First-principles data

Q: What does HSE06 give for a (110) surface slab of Ag$_3$Cu (parent-cubic {100} orientation, thickness of about 8 Å, with replacement of the outermost silver by cadmium)?
A: The computed bandgap is 0.00 eV.

Q: What does PBEsol give for the (001) surface of CaZnSn (Pnma) (15.9 Å film)?
A: The computed bandgap is 0.00 eV.

Task: estimate the HSE06 result for the (11-20) surface of CsScCdBr6 (P312) (14.0 Å film).
Answer: computed bandgap 4.14 eV

Task: estimate the HSE06 result for the La$_3$B$_4$ (100) surface (Immm) (film 7.9 angstroms in thickness).
Answer: computed bandgap 0.00 eV